Crystal & Space group & System & Functional & Remark & Result \\
\hline
PbO2 & I4_1/amd & +3% biaxial strain in the (100) plane, other dimensions held & optB88-vdW & - & N(E) within ~0.2 eV of E_F 0.670 states/eV per atom \\
GePbMg2O4 & Pmm2 & - & HLE17 & - & CBM effective mass 0.48 m0 \\
Fe2As2O7 & C2/m & - & PBE+U & - & heat of formation -1.69 eV/atom \\
Sn2As2Te5 & P-3m1 & P-3m1 order with 14% unlike pairs & r²SCAN+rVV10 & - & N(E) within ~0.4 eV of E_F 0.231 states/eV per atom; relative energy taking the P-3m1 atomic ordering with 29% unlike-species pairs as zero 1.712 meV/atom \\
Sn2SSe & - & sheet, +2.25% biaxial strain in its plane & PBEsol & - & ionization energy 4.60 eV \\
BaZnBi2 & I4/mmm & - & MACE-MPA-0 (machine-learned potential) & doubtful: it relaxed to a cell whose proportions differ from the given one's by over 8% & V/N 33.1 Å^3/atom \\
NaPbHfNbO6 & F-43m & - & SevenNet-l3i5+D3(BJ) (machine-learned potential) & without LO-TO splitting & maximum zone-center phonon frequency (no LO-TO splitting) 877 1/cm \\
MgNi2Al & P6_3/mmc & - & PBEsol & - & V/N 13.7 Å^3/atom \\
Fe3ZnCd2 & P4/mmm & - & LDA & - & lowest zone-centre optic mode frequency (negative when imaginary) 79.40 1/cm \\
CaLaPd2Si4 & Amm2 & - & r²SCAN+rVV10 & - & calculated band gap 0.00 eV \\
Ba2SnTiO6 & Fm-3m & -4.5% uniaxial strain along [110], other dimensions held & rigid-ion Morse (force field) & - & strain energy per atom 27.51 meV/atom; uniaxial stress (tension positive) -15.43 GPa \\
C6H4INO2 & P-1 & at 1.5 GPa & r²SCAN+D3(BJ)-ATM & - & calculated band gap 2.59 eV \\
Pb2CaNAs & P4/mmm & - & PBEsol & - & V/N 22.7 Å^3/atom \\
PPbF7 & P-1 & - & B3LYP & - & calculated band gap 7.54 eV \\
CrPt5 & P4/mmm & - & PBEsol & - & V/N 14.4 Å^3/atom \\
MgZn3Se4 & P-4m2 & - & PET-OMat-S (machine-learned potential) & - & modulus of rigidity (Hill average) 23.92 GPa; isotropic Young's modulus in the Voigt–Reuss–Hill (VRH) scheme 62.31 GPa; elastic stiffness coefficient c11 91.52 GPa; elastic stiffness coefficient c12 23.73 GPa; elastic stiffness coefficient c13 42.38 GPa; elastic stiffness coefficient c33 73.85 GPa \\
Pd2AgCu3 & I4/mmm & I4/mmm order with 56% unlike pairs & PBEsol & - & V/N 13.3 Å^3/atom \\
Ba3SrMg4 & P4/mmm & +3% uniaxial strain along [001] & WC & - & N(E) within ~0.2 eV of E_F 0.880 states/eV per atom \\
HRhS2 & Pmn2_1 & +1.6% biaxial strain in the (010) plane, other dimensions held & sX-LDA & doubtful: the k-points may have missed a band edge, or a crossing of bands & calculated minimum direct band gap 1.596 eV \\
CuCr4AlSe8 & F-43m & +1% uniaxial strain along [110] & HSE06 & - & magnetic moment per atom 0.86 μ_B/atom \\
NbW2MoS8 & P3m1 & -2.4% uniaxial strain along [1-100] & N12 & - & calculated band gap 0.00 eV \\
SnVPt2Se8 & P2/m & - & PBEsol & - & N(E) within ~0.4 eV of E_F 0.360 states/eV per atom; spin polarization around the Fermi energy 46.98 %; maximum site-projected spin moment 1.767 μB \\
ZnInAsSe & R3m & +3% biaxial strain in the (0001) plane & PBEsol & doubtful: the gap is so narrow that the bands may be crossed or inverted & calculated band gap 0.09 eV \\
FePd2Co2Pt4 & Cm & - & LDA & doubtful: it includes the strain energy of another functional's geometry & heat of formation -0.01 eV/atom \\